Within DFT (r2SCAN), SrGe4O9 [P321, trigonal] is found to have a G-modulus of 44 GPa and a modulus of elasticity in tension of 114 GPa.
Within hybrid DFT (HSE06), K4Au2Se [I4/mmm, tetragonal] is found to have a theoretical minimum direct energy gap of 1.67 eV and a theoretical band gap with SOC of 1.44 eV.
TlTaF6 [Pa-3, cubic] was studied in DFT (r2SCAN), where its bulk modulus K equals 9 GPa.
KBa7V4O16TeI [P1, triclinic] was studied in DFT (r2SCAN), where its magnetic moment equals 0.0 μB/atom.